Relaxed structures from a DFT study of these cases:
- H2 adsorbed on β-Si3N4(0001) with 6.0 OH and 6.0 NH per nm², carrying the product of Mo(cht)(CO)3 → Mo(cht)(CO)2* + CO
- the reaction Mo(cht)(CO)2* + H2 → Mo(cht)(CO)2(H2) (which leaves the surface) on β-Si3N4(0001) with 6.0 OH and 6.0 NH per nm², carrying the product of Mo(cht)(CO)3 → Mo(cht)(CO)2* + CO
- the reaction Mo(cht)(CO)2* + H2 → MoH(CO)2(cht·H)* on β-Si3N4(0001) with 6.0 OH and 6.0 NH per nm², carrying the product of Mo(cht)(CO)3 → Mo(cht)(CO)2* + CO
- the reaction Mo(cht)(CO)2* + H2 → Mo(cht)(CO)(H2)* + CO on β-Si3N4(0001) with 6.0 OH and 6.0 NH per nm², carrying the product of Mo(cht)(CO)3 → Mo(cht)(CO)2* + CO

They can include metastable forms and reference structures, such as a clean host or a free molecule. Learned potentials proposed many of the starting structures, and made any amorphous part.

A slab (C9H44MoN60O11Si45), relaxed in r2SCAN+rVV10 with the first 60 atoms held:
170
Lattice="13.1581 0 0 -6.5791 11.3953 0 0 0 27.5" pbc="T T F"
H 10.907 0.976 6
H 6.859 1.361 6
H 1.971 1.461 6
H 4.328 4.775 6
H 0.28 5.159 6
H 8.55 5.26 6
H -2.251 8.573 6
H 6.859 8.958 6
H 1.971 9.058 6
H 4.546 1.866 6.36
H -0.657 2.727 6.36
H 9.268 3.005 6.359
H -2.033 5.664 6.36
H 5.922 6.525 6.36
H 2.69 6.803 6.359
H 4.546 9.463 6.36
H -0.657 10.323 6.36
H -3.89 10.602 6.359
N 8.772 0 7.197
Si 10.487 0.212 7.197
Si 7.731 1.378 7.197
Si 1.52 2.207 7.197
N -0.203 2.392 7.197
N 4.609 2.426 7.197
N 8.752 2.779 7.197
N 2.193 3.798 7.197
Si 3.908 4.011 7.197
Si 1.152 5.177 7.197
Si 8.099 6.006 7.197
N -1.97 6.225 7.197
N 6.376 6.19 7.197
N 2.173 6.577 7.197
N -4.386 7.597 7.197
Si -2.672 7.809 7.197
Si 7.731 8.975 7.197
Si 1.52 9.804 7.197
N -0.203 9.989 7.197
N 4.609 10.023 7.197
N -4.406 10.375 7.197
N 4.386 0 8.649
N 10.985 1.02 8.649
N 1.97 1.372 8.649
N 6.782 1.406 8.649
Si 5.059 1.591 8.649
Si -1.152 2.42 8.649
Si 9.251 3.586 8.649
N -2.193 3.798 8.649
N 4.406 4.818 8.649
N 0.203 5.205 8.649
N 8.549 5.171 8.649
Si -1.52 5.39 8.649
Si 5.427 6.218 8.649
Si 2.672 7.384 8.649
N 4.386 7.597 8.649
N -2.173 8.617 8.649
N 1.97 8.969 8.649
N 6.782 9.003 8.649
Si 5.059 9.188 8.649
Si -1.152 10.017 8.649
Si -3.908 11.183 8.649
Si 10.487 0.202 10.1
Si 7.739 1.389 10.096
Si 1.508 2.213 10.098
N -0.219 2.39 10.102
N 4.617 2.411 10.099
N 8.764 2.79 10.098
N 2.194 3.802 10.112
Si 3.913 3.997 10.097
Si 1.161 5.189 10.099
Si 8.085 6.007 10.098
N -1.969 6.202 10.101
N 6.36 6.202 10.098
N 2.189 6.589 10.099
N -4.386 7.598 10.127
Si -2.662 7.793 10.101
Si 7.742 8.99 10.096
Si 1.502 9.806 10.096
N -0.223 9.989 10.102
N 4.614 10.008 10.105
N -4.395 10.39 10.1
N 2.19 11.393 10.11
N 1.974 1.393 11.541
N 6.799 1.427 11.545
N 4.421 4.797 11.545
N 0.22 5.227 11.548
N 8.521 5.17 11.549
N 1.945 8.971 11.545
N 10.982 0.992 11.553
Si 5.08 1.59 11.564
Si -1.155 2.39 11.575
Si 9.249 3.596 11.563
Si -1.5 5.371 11.562
Si 5.412 6.208 11.556
Si 2.662 7.4 11.563
N -2.161 8.584 11.556
N 6.799 9.021 11.554
Si 5.076 9.191 11.568
Si -1.167 9.999 11.568
Si -3.908 11.214 11.558
N 4.392 0.001 11.658
N 10.968 3.785 11.662
N 4.385 7.605 11.672
N -0.14 2.373 12.948
N -4.393 10.329 12.941
Si 10.471 0.238 13.03
Si 7.731 1.35 13.009
Si 1.549 2.216 13.017
N 4.581 2.449 12.972
N 8.751 2.734 12.972
Si 3.895 4.022 13.013
Si 1.146 5.148 13.019
Si 8.117 6.011 13.011
N -2.022 6.227 12.961
N 6.413 6.228 12.962
N 2.175 6.53 12.967
Si -2.678 7.809 13.025
Si 7.767 8.963 12.99
Si 1.529 9.811 13.008
N -0.173 10.003 12.977
N 4.6 10.048 13.014
N 2.204 3.805 13.126
N 2.191 11.383 13.103
N 8.773 7.591 13.167
H 4.124 1.83 13.643
H 9.521 2.636 13.634
H -2.458 5.602 13.637
H 2.949 6.428 13.623
H 6.101 6.948 13.61
H 4.052 9.432 13.621
H -0.481 10.709 13.647
H -3.708 10.378 13.69
H -0.558 2.812 13.761
H 5.954 9.57 14.043
H 8.446 4.216 14.218
H 5.284 5.203 14.2
H 1.89 8.03 14.22
O 10.802 1.167 14.313
O 6.766 1.294 14.323
O 2.133 1.453 14.33
H 6.038 1.932 14.279
O 4.366 4.902 14.309
O 0.187 5.135 14.334
O 8.611 5.17 14.322
H -0.538 5.774 14.264
H -1.311 8.971 14.291
O 2.078 8.98 14.305
O 6.726 8.99 14.287
O -2.215 8.628 14.35
H 1.725 0.622 14.598
H 11.586 1.086 14.888
H 6.698 6.493 15.797
O -0.39 0.969 16.137
C -4.133 10.336 16.223
O -3.089 10.843 16.223
C 6.602 11.265 16.288
H 8.939 6.678 16.366
Mo 7.27 9.498 16.471
C 6.915 7.107 16.667
H 4.818 7.53 16.779
C 8.242 7.211 17
C 5.78 7.806 17.196
C 5.768 8.86 18.126
H -3.31 7.855 18.225
C -4.397 7.807 18.282
H 4.795 9.298 18.323
C -4.926 9.212 18.489
C 6.881 9.535 18.702
H -4.215 9.925 18.892
H 8.512 7.161 19.135
H 6.651 10.462 19.214

A slab (C8H46MoN60O10Si45), relaxed in r2SCAN+rVV10 with the first 60 atoms held:
170
Lattice="13.1581 0 0 -6.5791 11.3953 0 0 0 27.5" pbc="T T F"
H 10.907 0.976 6
H 6.859 1.361 6
H 1.971 1.461 6
H 4.328 4.775 6
H 0.28 5.159 6
H 8.55 5.26 6
H -2.251 8.573 6
H 6.859 8.958 6
H 1.971 9.058 6
H 4.546 1.866 6.36
H -0.657 2.727 6.36
H 9.268 3.005 6.359
H -2.033 5.664 6.36
H 5.922 6.525 6.36
H 2.69 6.803 6.359
H 4.546 9.463 6.36
H -0.657 10.323 6.36
H -3.89 10.602 6.359
N 8.772 0 7.197
Si 10.487 0.212 7.197
Si 7.731 1.378 7.197
Si 1.52 2.207 7.197
N -0.203 2.392 7.197
N 4.609 2.426 7.197
N 8.752 2.779 7.197
N 2.193 3.798 7.197
Si 3.908 4.011 7.197
Si 1.152 5.177 7.197
Si 8.099 6.006 7.197
N -1.97 6.225 7.197
N 6.376 6.19 7.197
N 2.173 6.577 7.197
N -4.386 7.597 7.197
Si -2.672 7.809 7.197
Si 7.731 8.975 7.197
Si 1.52 9.804 7.197
N -0.203 9.989 7.197
N 4.609 10.023 7.197
N -4.406 10.375 7.197
N 4.386 0 8.649
N 10.985 1.02 8.649
N 1.97 1.372 8.649
N 6.782 1.406 8.649
Si 5.059 1.591 8.649
Si -1.152 2.42 8.649
Si 9.251 3.586 8.649
N -2.193 3.798 8.649
N 4.406 4.818 8.649
N 0.203 5.205 8.649
N 8.549 5.171 8.649
Si -1.52 5.39 8.649
Si 5.427 6.218 8.649
Si 2.672 7.384 8.649
N 4.386 7.597 8.649
N -2.173 8.617 8.649
N 1.97 8.969 8.649
N 6.782 9.003 8.649
Si 5.059 9.188 8.649
Si -1.152 10.017 8.649
Si -3.908 11.183 8.649
Si 10.489 0.201 10.097
Si 7.737 1.39 10.098
Si 1.507 2.211 10.102
N -0.221 2.394 10.104
N 4.61 2.409 10.098
N 8.763 2.791 10.099
N 2.192 3.801 10.114
Si 3.912 3.998 10.097
Si 1.163 5.191 10.097
Si 8.085 6.006 10.097
N -1.964 6.206 10.1
N 6.361 6.191 10.098
N 2.188 6.591 10.101
N -4.379 7.593 10.117
Si -2.662 7.794 10.094
Si 7.74 8.98 10.097
Si 1.503 9.805 10.099
N -0.223 9.999 10.101
N 4.616 10.01 10.099
N -4.399 10.388 10.102
N 2.189 11.394 10.119
N 10.962 1.015 11.543
N 6.791 1.429 11.548
N 4.419 4.793 11.547
N 0.221 5.232 11.549
N 8.525 5.169 11.548
N -2.151 8.591 11.546
N 6.799 8.974 11.541
N 1.951 1.387 11.556
Si 5.068 1.587 11.562
Si -1.165 2.397 11.569
Si 9.249 3.6 11.562
Si -1.497 5.382 11.561
Si 5.415 6.206 11.56
Si 2.67 7.407 11.564
N 1.931 8.969 11.551
Si 5.082 9.189 11.564
Si -1.168 10.014 11.562
Si -3.931 11.2 11.573
N 4.376 0.001 11.665
N -2.189 3.798 11.668
N 4.388 7.597 11.657
N 4.572 10.078 12.921
N -4.438 10.316 12.945
Si 10.457 0.222 13.01
Si 7.723 1.368 13.015
Si 1.537 2.211 13.031
N -0.169 2.398 12.982
N 4.563 2.443 12.972
N 8.754 2.739 12.973
Si 3.885 4.021 13.011
Si 1.155 5.161 13.013
Si 8.115 6.006 13.012
N -2.01 6.241 12.968
N 6.414 6.212 12.97
N 2.184 6.536 12.972
Si -2.698 7.812 12.986
Si 7.716 8.946 13.01
Si 1.544 9.811 13.023
N -0.181 10.012 12.988
N 8.753 0.006 13.147
N 2.19 3.804 13.12
N -4.378 7.585 13.135
H 4.092 1.822 13.631
H 9.529 2.63 13.628
H -0.484 3.102 13.649
H -2.487 5.619 13.62
H 2.962 6.432 13.624
H 6.097 6.907 13.645
H -0.461 10.769 13.615
H 4.562 9.531 13.774
H -3.85 10.46 13.762
H -1.252 9.056 14.078
H 5.994 1.97 14.207
H 8.461 4.233 14.246
H 5.262 5.187 14.248
H -0.562 5.765 14.221
H 1.89 8.007 14.19
O 10.895 1.085 14.327
O 6.733 1.345 14.314
H 11.826 1.349 14.291
O 2.119 1.46 14.346
O 4.342 4.886 14.319
O 0.172 5.135 14.319
O 8.641 5.185 14.325
O -2.136 8.664 14.295
O 6.694 8.846 14.281
O 2.028 8.961 14.323
H 1.667 0.724 14.795
H 6.815 9.529 14.964
H -4.186 7.983 15.819
O -5.347 10.767 15.94
C -4.327 10.142 16.088
H -0.591 11.123 16.05
H 0.722 9.138 16.209
H -3.719 7.442 16.266
Mo -2.823 9.085 16.417
C -0.958 10.347 16.715
H -0.173 7.036 16.769
C 0.016 9.228 17.032
C -0.659 7.893 17.226
H 4.28 0.395 17.538
C -1.926 10.775 17.642
H 0.614 9.481 17.919
C -1.737 7.619 18.019
H -2.009 6.572 18.122
C -2.695 9.952 18.5
C -2.698 8.532 18.581
H -3.512 10.443 19.015
H -3.477 8.094 19.192

A slab (C9H46MoN60O11Si45), relaxed in r2SCAN+rVV10 with the first 60 atoms held:
172
Lattice="13.1581 0 0 -6.5791 11.3953 0 0 0 27.5" pbc="T T F"
H 10.907 0.976 6
H 6.859 1.361 6
H 1.971 1.461 6
H 4.328 4.775 6
H 0.28 5.159 6
H 8.55 5.26 6
H -2.251 8.573 6
H 6.859 8.958 6
H 1.971 9.058 6
H 4.546 1.866 6.36
H -0.657 2.727 6.36
H 9.268 3.005 6.359
H -2.033 5.664 6.36
H 5.922 6.525 6.36
H 2.69 6.803 6.359
H 4.546 9.463 6.36
H -0.657 10.323 6.36
H -3.89 10.602 6.359
N 8.772 0 7.197
Si 10.487 0.212 7.197
Si 7.731 1.378 7.197
Si 1.52 2.207 7.197
N -0.203 2.392 7.197
N 4.609 2.426 7.197
N 8.752 2.779 7.197
N 2.193 3.798 7.197
Si 3.908 4.011 7.197
Si 1.152 5.177 7.197
Si 8.099 6.006 7.197
N -1.97 6.225 7.197
N 6.376 6.19 7.197
N 2.173 6.577 7.197
N -4.386 7.597 7.197
Si -2.672 7.809 7.197
Si 7.731 8.975 7.197
Si 1.52 9.804 7.197
N -0.203 9.989 7.197
N 4.609 10.023 7.197
N -4.406 10.375 7.197
N 4.386 0 8.649
N 10.985 1.02 8.649
N 1.97 1.372 8.649
N 6.782 1.406 8.649
Si 5.059 1.591 8.649
Si -1.152 2.42 8.649
Si 9.251 3.586 8.649
N -2.193 3.798 8.649
N 4.406 4.818 8.649
N 0.203 5.205 8.649
N 8.549 5.171 8.649
Si -1.52 5.39 8.649
Si 5.427 6.218 8.649
Si 2.672 7.384 8.649
N 4.386 7.597 8.649
N -2.173 8.617 8.649
N 1.97 8.969 8.649
N 6.782 9.003 8.649
Si 5.059 9.188 8.649
Si -1.152 10.017 8.649
Si -3.908 11.183 8.649
Si 10.488 0.201 10.096
Si 7.736 1.388 10.099
Si 1.506 2.211 10.102
N -0.221 2.397 10.101
N 4.612 2.409 10.101
N 8.759 2.792 10.1
N 2.192 3.801 10.116
Si 3.913 3.998 10.099
Si 1.163 5.191 10.096
Si 8.085 6.007 10.097
N -1.965 6.207 10.099
N 6.361 6.189 10.099
N 2.189 6.59 10.1
N -4.378 7.594 10.119
Si -2.662 7.795 10.094
Si 7.741 8.981 10.097
Si 1.505 9.804 10.1
N -0.221 10.001 10.099
N 4.616 10.009 10.099
N -4.398 10.388 10.104
N 2.19 11.393 10.115
N 10.961 1.02 11.538
N 0.22 5.234 11.547
N 8.529 5.176 11.549
N -2.148 8.592 11.545
N 6.802 8.973 11.541
N 1.945 1.385 11.557
N 6.792 1.422 11.551
Si 5.069 1.592 11.571
Si -1.169 2.402 11.563
Si 9.245 3.602 11.561
N 4.415 4.793 11.55
Si -1.499 5.384 11.558
Si 5.417 6.202 11.563
Si 2.673 7.404 11.565
N 1.933 8.965 11.552
Si 5.083 9.186 11.563
Si -1.168 10.02 11.555
Si -3.932 11.201 11.576
N 4.374 0.003 11.668
N -2.193 3.801 11.666
N 4.391 7.594 11.657
N 4.578 10.079 12.917
Si 10.462 0.221 13.003
Si 7.728 1.364 13.013
Si 1.529 2.214 13.029
N -0.175 2.41 12.973
N 4.574 2.452 12.974
N 8.747 2.745 12.974
Si 3.888 4.018 13.017
Si 1.156 5.159 13.012
Si 8.121 6.011 13.015
N -2.011 6.24 12.973
N 6.421 6.208 12.969
N 2.185 6.535 12.974
Si -2.69 7.82 12.993
Si 7.715 8.943 13.01
Si 1.549 9.81 13.023
N -0.177 10.021 12.98
N -4.439 10.318 12.955
N 8.762 0.002 13.127
N 2.19 3.802 13.13
N -4.369 7.591 13.153
H 9.526 2.628 13.624
H -0.486 3.117 13.638
H -2.522 5.618 13.601
H 2.964 6.428 13.624
H -0.442 10.787 13.604
H 4.184 1.84 13.691
H 6.1 6.894 13.651
H -3.808 10.43 13.747
H 4.636 9.556 13.782
H -1.212 9.094 13.965
H -0.616 5.729 14.123
H 8.475 4.225 14.219
H 1.883 8.006 14.191
O 10.9 1.086 14.319
O 6.798 1.276 14.346
H 11.826 1.37 14.266
O 4.329 4.895 14.325
O 0.147 5.144 14.299
H 5.255 5.175 14.286
O 8.655 5.177 14.318
O -2.088 8.7 14.26
O 6.664 8.838 14.257
O 2.002 8.962 14.337
O 2.057 1.45 14.361
H 6.077 1.911 14.43
H 1.607 0.666 14.699
H 6.873 9.398 15.023
H -0.411 7.115 15.888
O -5.346 10.546 16.045
O 4.562 1.091 16.051
C -2.156 11.333 16.069
H 7.099 6.261 16.199
C -4.261 10.068 16.165
Mo -2.5 9.432 16.379
H 6.492 6.558 16.51
H 0.784 9.032 16.461
C -0.805 7.692 16.72
H -2.434 6.298 16.782
C -0.098 8.817 17.054
C -2.083 7.238 17.193
C -2.97 7.895 18.063
H -3.917 7.393 18.23
H 0.29 10.545 18.219
C -0.332 9.652 18.285
C -1.78 10.086 18.4
C -2.86 9.206 18.604
H -1.937 11.096 18.761
H -3.757 9.597 19.069
H -0.014 9.105 19.183

A slab (C9H46MoN60O11Si45), relaxed in r2SCAN+rVV10 with the first 60 atoms held:
172
Lattice="13.1581 0 0 -6.5791 11.3953 0 0 0 27.5" pbc="T T F"
H 10.907 0.976 6
H 6.859 1.361 6
H 1.971 1.461 6
H 4.328 4.775 6
H 0.28 5.159 6
H 8.55 5.26 6
H -2.251 8.573 6
H 6.859 8.958 6
H 1.971 9.058 6
H 4.546 1.866 6.36
H -0.657 2.727 6.36
H 9.268 3.005 6.359
H -2.033 5.664 6.36
H 5.922 6.525 6.36
H 2.69 6.803 6.359
H 4.546 9.463 6.36
H -0.657 10.323 6.36
H -3.89 10.602 6.359
N 8.772 0 7.197
Si 10.487 0.212 7.197
Si 7.731 1.378 7.197
Si 1.52 2.207 7.197
N -0.203 2.392 7.197
N 4.609 2.426 7.197
N 8.752 2.779 7.197
N 2.193 3.798 7.197
Si 3.908 4.011 7.197
Si 1.152 5.177 7.197
Si 8.099 6.006 7.197
N -1.97 6.225 7.197
N 6.376 6.19 7.197
N 2.173 6.577 7.197
N -4.386 7.597 7.197
Si -2.672 7.809 7.197
Si 7.731 8.975 7.197
Si 1.52 9.804 7.197
N -0.203 9.989 7.197
N 4.609 10.023 7.197
N -4.406 10.375 7.197
N 4.386 0 8.649
N 10.985 1.02 8.649
N 1.97 1.372 8.649
N 6.782 1.406 8.649
Si 5.059 1.591 8.649
Si -1.152 2.42 8.649
Si 9.251 3.586 8.649
N -2.193 3.798 8.649
N 4.406 4.818 8.649
N 0.203 5.205 8.649
N 8.549 5.171 8.649
Si -1.52 5.39 8.649
Si 5.427 6.218 8.649
Si 2.672 7.384 8.649
N 4.386 7.597 8.649
N -2.173 8.617 8.649
N 1.97 8.969 8.649
N 6.782 9.003 8.649
Si 5.059 9.188 8.649
Si -1.152 10.017 8.649
Si -3.908 11.183 8.649
Si 10.492 0.197 10.095
Si 7.737 1.387 10.101
Si 1.505 2.209 10.1
N -0.221 2.4 10.096
N 4.617 2.41 10.103
N 8.757 2.793 10.1
N 2.193 3.798 10.117
Si 3.913 3.997 10.1
Si 1.162 5.188 10.098
Si 8.082 6.009 10.098
N -1.968 6.208 10.097
N 6.357 6.196 10.101
N 2.187 6.588 10.098
N -4.384 7.598 10.129
Si -2.664 7.796 10.097
Si 7.742 8.991 10.099
Si 1.507 9.806 10.096
N -0.22 9.995 10.1
N 4.617 10.004 10.102
N -4.389 10.389 10.104
N 2.193 11.394 10.11
N 10.997 0.994 11.542
N 4.407 4.797 11.55
N 0.216 5.229 11.546
N 1.941 8.969 11.543
N 1.938 1.378 11.553
N 6.8 1.415 11.556
Si 5.079 1.597 11.576
Si -1.17 2.407 11.555
Si 9.237 3.605 11.563
N 8.52 5.18 11.553
Si -1.502 5.377 11.553
Si 5.41 6.2 11.564
Si 2.664 7.4 11.563
N -2.155 8.59 11.554
N 6.807 9.022 11.554
Si 5.083 9.182 11.565
Si -1.164 10.014 11.56
Si -3.912 11.209 11.57
N 4.388 0.004 11.662
N 10.956 3.796 11.65
N 4.386 7.598 11.664
Si 10.474 0.221 13.007
Si 7.735 1.356 13.021
Si 1.521 2.22 13.02
N -0.18 2.435 12.953
N 4.574 2.458 12.964
N 8.75 2.74 12.976
Si 3.885 4.015 13.021
Si 1.147 5.157 13.016
Si 8.112 6.017 13.019
N -2.03 6.224 12.957
N 6.415 6.227 12.965
N 2.173 6.531 12.966
Si -2.685 7.802 13.004
Si 7.736 8.965 13.023
Si 1.547 9.811 13.011
N -0.171 10.003 12.985
N 4.583 10.042 12.975
N -4.395 10.33 12.968
N 2.185 3.8 13.141
N 2.203 11.389 13.101
N -4.377 7.601 13.189
H 9.525 2.639 13.632
H -0.496 3.128 13.63
H -2.488 5.595 13.615
H 2.941 6.438 13.631
H 6.091 6.919 13.638
H 4.094 9.426 13.626
H -0.444 10.743 13.64
H 4.272 1.86 13.736
H -3.684 10.343 13.701
H -1.188 9.051 13.962
H 8.441 4.226 14.234
H -0.552 5.784 14.249
H 5.996 9.559 14.2
H 1.771 0.464 14.338
O 10.907 1.095 14.315
H 11.831 1.386 14.285
O 4.322 4.901 14.322
O 0.163 5.132 14.32
H 5.253 5.166 14.295
O 8.625 5.177 14.322
H 1.881 8.039 14.26
O -2.049 8.646 14.271
O 6.739 8.94 14.316
O 2.096 8.984 14.301
O 6.85 1.211 14.367
O 1.961 1.411 14.353
H 6.096 1.763 14.595
O 4.432 1.071 15.659
H -3.472 6.619 15.903
C -2.237 11.315 15.9
H 8.007 8.239 16.144
H 0.232 1.274 16.389
Mo -2.258 9.472 16.394
H -0.431 1.012 16.604
C -0.34 9.868 16.585
C -3.311 7.31 16.725
C -4.298 8.349 16.801
O 0.744 10.168 16.852
H -1.482 6.362 17.135
C -2.15 7.16 17.441
H -5.094 10.213 17.398
C -4.264 9.534 17.561
C -3.209 10.026 18.376
C -1.994 9.355 18.614
C -1.858 7.85 18.748
H -3.301 11.058 18.694
H -0.834 7.623 19.043
H -1.241 9.94 19.131
H -2.513 7.464 19.541

A slab (C9H44MoN60O11Si45), relaxed in r2SCAN+rVV10 with the first 60 atoms held:
170
Lattice="13.1581 0 0 -6.5791 11.3953 0 0 0 27.5" pbc="T T F"
H 10.907 0.976 6
H 6.859 1.361 6
H 1.971 1.461 6
H 4.328 4.775 6
H 0.28 5.159 6
H 8.55 5.26 6
H -2.251 8.573 6
H 6.859 8.958 6
H 1.971 9.058 6
H 4.546 1.866 6.36
H -0.657 2.727 6.36
H 9.268 3.005 6.359
H -2.033 5.664 6.36
H 5.922 6.525 6.36
H 2.69 6.803 6.359
H 4.546 9.463 6.36
H -0.657 10.323 6.36
H -3.89 10.602 6.359
N 8.772 0 7.197
Si 10.487 0.212 7.197
Si 7.731 1.378 7.197
Si 1.52 2.207 7.197
N -0.203 2.392 7.197
N 4.609 2.426 7.197
N 8.752 2.779 7.197
N 2.193 3.798 7.197
Si 3.908 4.011 7.197
Si 1.152 5.177 7.197
Si 8.099 6.006 7.197
N -1.97 6.225 7.197
N 6.376 6.19 7.197
N 2.173 6.577 7.197
N -4.386 7.597 7.197
Si -2.672 7.809 7.197
Si 7.731 8.975 7.197
Si 1.52 9.804 7.197
N -0.203 9.989 7.197
N 4.609 10.023 7.197
N -4.406 10.375 7.197
N 4.386 0 8.649
N 10.985 1.02 8.649
N 1.97 1.372 8.649
N 6.782 1.406 8.649
Si 5.059 1.591 8.649
Si -1.152 2.42 8.649
Si 9.251 3.586 8.649
N -2.193 3.798 8.649
N 4.406 4.818 8.649
N 0.203 5.205 8.649
N 8.549 5.171 8.649
Si -1.52 5.39 8.649
Si 5.427 6.218 8.649
Si 2.672 7.384 8.649
N 4.386 7.597 8.649
N -2.173 8.617 8.649
N 1.97 8.969 8.649
N 6.782 9.003 8.649
Si 5.059 9.188 8.649
Si -1.152 10.017 8.649
Si -3.908 11.183 8.649
Si 10.488 0.201 10.096
Si 7.736 1.388 10.099
Si 1.506 2.21 10.102
N -0.221 2.398 10.101
N 4.612 2.408 10.101
N 8.759 2.793 10.1
N 2.192 3.8 10.117
Si 3.913 3.998 10.099
Si 1.163 5.191 10.097
Si 8.085 6.007 10.098
N -1.964 6.207 10.099
N 6.361 6.189 10.098
N 2.189 6.59 10.1
N -4.378 7.594 10.119
Si -2.662 7.795 10.094
Si 7.742 8.981 10.097
Si 1.505 9.804 10.099
N -0.221 10.001 10.099
N 4.616 10.009 10.099
N -4.398 10.389 10.104
N 2.189 11.393 10.116
N 10.962 1.02 11.537
N 0.221 5.235 11.548
N -2.147 8.592 11.545
N 6.802 8.975 11.542
N 1.943 1.384 11.558
N 6.792 1.423 11.551
Si 5.069 1.591 11.571
Si -1.17 2.403 11.562
Si 9.245 3.603 11.561
N 4.416 4.792 11.55
N 8.528 5.176 11.55
Si -1.498 5.384 11.558
Si 5.417 6.202 11.562
Si 2.674 7.404 11.564
N 1.933 8.965 11.551
Si 5.084 9.186 11.563
Si -1.168 10.02 11.555
Si -3.932 11.201 11.577
N 4.374 0.002 11.667
N -2.193 3.802 11.664
N 4.392 7.594 11.656
N 4.578 10.079 12.917
Si 10.463 0.222 13.003
Si 7.729 1.365 13.013
Si 1.527 2.215 13.029
N -0.177 2.411 12.972
N 4.567 2.448 12.972
N 8.752 2.743 12.974
Si 3.887 4.017 13.017
Si 1.155 5.161 13.014
Si 8.12 6.012 13.017
N -2.012 6.239 12.973
N 6.42 6.212 12.969
N 2.188 6.534 12.974
Si -2.689 7.82 12.994
Si 7.717 8.943 13.011
Si 1.55 9.81 13.022
N -0.177 10.021 12.979
N -4.438 10.319 12.957
N 8.763 0.002 13.128
N 2.188 3.802 13.133
N -4.368 7.591 13.152
H 9.53 2.629 13.625
H -0.488 3.119 13.637
H -2.523 5.618 13.602
H 2.968 6.425 13.622
H 6.101 6.907 13.643
H -0.442 10.787 13.604
H 4.18 1.837 13.691
H -3.802 10.426 13.746
H 4.636 9.557 13.782
H -1.206 9.092 13.959
H -0.615 5.733 14.128
H 8.47 4.229 14.229
H 1.889 8.005 14.186
O 10.902 1.086 14.32
O 6.8 1.278 14.346
H 11.827 1.373 14.264
O 4.337 4.894 14.32
O 0.148 5.148 14.302
H 5.26 5.184 14.257
O 8.65 5.18 14.322
O -2.082 8.699 14.259
O 6.667 8.833 14.259
O 2.004 8.96 14.334
O 2.049 1.45 14.363
H 6.077 1.911 14.431
H 1.607 0.655 14.684
H 6.88 9.39 15.028
H -0.343 7.184 15.886
O 4.553 1.12 16.027
C -2.157 11.361 16.049
O -5.341 10.518 16.058
C -4.247 10.06 16.173
H 0.822 9.13 16.421
Mo -2.472 9.459 16.375
C -0.735 7.763 16.718
H -2.331 6.334 16.823
C -0.047 8.905 17.029
C -1.996 7.286 17.217
C -2.884 7.935 18.091
H 0.319 10.656 18.167
H -3.816 7.414 18.281
C -0.283 9.751 18.252
C -1.739 10.156 18.377
C -2.797 9.257 18.609
H -1.913 11.168 18.726
H -3.694 9.633 19.087
H 0.056 9.223 19.153
